β-Si3N4(0001) with NH2 and NH coverages of 6.0 and 6.0 nm⁻², etch step (*N)2(*NH)SiF + HF(g) + H2O(g) → (*N)2SiF2···*NH2 + H2O(g) (HF adding across the Si-N back bond (to *NH), with H2O as the proton's relay; biaxially strained by +4%), supercell cross-section 1.62 nm² / r2SCAN+rVV10 / zero-point contribution to the pre-reaction co-adsorption energy of the two molecules 0.16 eV
a-SiO2 with a free-OH surface coverage of 1.4 groups/nm², etch step (*O)2SiF2 + HF(g) + NH3(g) → (*O)SiF3 + *OH + NH3(g) (HF breaking the Si-O back bond, with NH3 as the proton's relay; once the site has reacted with 1 HF), fourfold-coordinated Si, initially 1.58/1.58 Å from its F neighbors and 1.59/1.61 Å from its O neighbors, 1.59 Å bond dissociates, 1.45 nm² simulation cell / r2SCAN+rVV10 (remark: one patch of a glass that a learned potential made; one site of one small amorphous model; the surface is metastable, as it has a lower form) / zero-point contribution to the pre-reaction co-adsorption energy of the two molecules 0.16 eV